Within r²SCAN, the (010) surface of Ag2Te2Se (C2/m) (8.2 Å film) (remark: doubtful: it includes the strain energy of another functional's geometry) is found to have a surface energy of 0.4 J/m^2.
Within GGA-PBEsol, manganese(II) pyroarsenate (110) (C2/m) (5.2 Å slab) (remark: not the ground state) is found to have a surface energy of 0.5 J/m^2.